First-principles data

At the MACE-MPA-0 (machine-learned potential) level, the (110) facet of B6Y (No. 221) (11.5 Å thick) shows a specific surface energy of 2.1 J m⁻².